At the RPBE ΔSCF on r2SCAN+rVV10 geometries level, a surface Mo atom (bonded to 10 Mo, and to Cl and Hf of the adsorbate; 0.1 Å below the adsorbate-free surface's top heavy atom) beside reacted HfCp2Cl2 (split into C10H9ClHf (on Mo), H (on Mo) and Cl (on Mo)) on adsorbate-free Mo(110) (adsorbed at a surface density of 0.89 × 10¹⁴ per cm²) (remark: its lab check passed, but had no case like this; other products may be lower) shows a core-level Mo 3d5/2 binding energy (from the Fermi level, calibrated to one measured line) of 227.52 eV and a core-level Mo 3d5/2 binding-energy shift (relative to the substrate's own line) of -0.38 eV.